DFT results

Calculations on a surface Hf atom (bonded to 6 O, and to N of the adsorbate; 1.8 Å below the adsorbate-free surface's top heavy atom) beside intact adsorbed tBuNH2 on hydroxylated m-HfO$_2$(-111) slab with 2.3 singly coordinated and 2.3 bridge-bonded OH groups per nm² of surface (coverage 0.76 per nm²) with PBEsol ΔSCF on r²SCAN+rVV10 geometries (remark: its lab check passed, but had no case like this; less sure for a transition metal in a compound) yield a Hf 4f7/2 relative binding energy (substrate line set to zero) of 0.12 eV.

With r²SCAN ΔSCF on r²SCAN+rVV10 geometries, we obtain for a Hf atom (in C12H30HfN3; bonded to 3 N, and to 2 O of the surface) of reacted Hf(NEt2)4 (split into C12H30HfN3 (on O) and C4H10N (on Mo)) on Mo(110)-(2×1)-O (θ = 1/2, 3-fold hollow sites) (coverage 0.55 per nm²) (remark: not checked against measurements; other products may be lower; less sure for a transition metal in a compound) a core-level Hf 4f7/2 binding-energy shift (relative to Hf bonded to 4 N in gaseous Hf(NEt2)4, after adding the adsorbate-free surface's work function) of 0.75 eV, an initial-state part of the Hf 4f7/2 shift (relative to Hf bonded to 4 N in gaseous Hf(NEt2)4, after adding the adsorbate-free surface's work function) of 2.39 eV and a final-state (screening) part of the Hf 4f7/2 shift (relative to Hf bonded to 4 N in gaseous Hf(NEt2)4, after adding the adsorbate-free surface's work function) of -1.64 eV.

With HSE06 ΔSCF on r²SCAN+rVV10 geometries, we obtain for a Hf atom (bonded to 4 N, and to Cl of the surface) of intact adsorbed Hf(NMe2)4 on Si$_{0.5}$Ge$_{0.5}$(100)-2×1 with 1 ML of Cl (one on every dimer atom) (coverage 0.82 per nm²) (remark: not checked against measurements; one random arrangement of the alloy; at best metastable, as a reacted form is lower; less sure for a transition metal in a compound) a ΔE$_b$(Hf 4f7/2) with respect to Hf with 4 N nearest neighbors in gaseous Hf[N(CH3)2]4 of 0.92 eV.